- amorphous HfO2 with 6.7 OH per 100 Å² of surface, reaction O-H* + BCl3 → O-BCl2* + HCl, lateral cell area: 1.19 nm²: rev-vdW-DF2//r²SCAN+rVV10 (remark: r2SCAN+rVV10 missed its lab check on barriers; includes a surface proton's move; one patch of a glass that a learned potential made; the products lie above the transition state; the saddle covers only an earlier part of the step) ΔE‡ (from the adsorbed state) 0.33 eV
- H-passivated Si(001)-(2×1) with one Ga atom immediately below the reaction site, reaction H* + H* → H2(g) (recombinative desorption) at neighbouring atoms of two dimers in one row (Si-H and Si-H), 2.36 nm² slab cell: r²SCAN+rVV10 (remark: this method missed its lab check on barriers) activation energy 2.01 eV, backward barrier from the adsorbed products 0.54 eV
- amorphous Si3N4 with 4.3 NH2 and 4.3 NH per nm², reaction N-H* + AlMe2(OiPr) → N-AlMe2* + iPrOH (AlMe2(OiPr) = isopropoxodimethylaluminium), 1.16 nm² cell: HSE06-D3(BJ)//r²SCAN+rVV10 (remark: r2SCAN+rVV10 missed its lab check on barriers; a lower path may exist; its edge-sharing tetrahedra may be unusually reactive; one patch of a glass that a learned potential made; the slab has a lower form) ΔE‡ (from the adsorbed state) 0.70 eV, ETS − E(separated reactants) -1.41 eV
- α-quartz SiO2(0001) with 9.7 geminal silanols per nm², etch step (*O)2Si(OH)2 + HF(g) + HF(g) → (*O)SiF(OH)2 + *OH + HF(g) (HF breaking the Si-O back bond, with a second HF as the proton's relay), 1.44 nm² cell: r²SCAN+rVV10 (remark: this method missed its lab check on barriers; a higher saddle may lie on the way; a lower path may exist; the saddle covers only a later part of the step) ΔE‡ relative to the adsorbed state 1.70 eV, transition-state energy vs. reactants at infinite separation 0.54 eV